Calculated properties

DFT-r2SCAN run on ScZr5N6 in C2/m, dilute Au solute finished: dissolution energy of gold = 3.38 eV, gold solution energy E_sol at saturation = 3.38 eV, change in supercell volume due to one Au atom = 4.2 Å³